DFT results

2H-WSe2 (P63/mmc), Mo on W's site next to a vacancy of Se, 2H polytype, at the measured lattice, charge 0; r2SCAN; Se Bader charge (mean of 2 atoms, 4.1 Å from defect centre): -0.56 e; Se Bader charge (mean of 2 atoms, 4.2 Å from defect centre): -0.52 e; W Bader charge (mean of 2 atoms, 4.2 Å from defect centre): 1.08 e; Se Bader charge (mean of 2 atoms, 4.8 Å from defect centre): -0.52 e
substitutional S atom in the top layer of Al(111), S moves off-site on relaxation; rev-vdW-DF2 (remark: this method missed its lab check on pure metals; metastable, as the impurity lies lower away from the site); substitution energy ΔE_sub (S reservoir: H2S gas minus H2, Al reservoir: solid Al): -1.15 eV; segregation energy relative to the equivalent site 4.7 Å below the surface (negative if this site is favored): -1.29 eV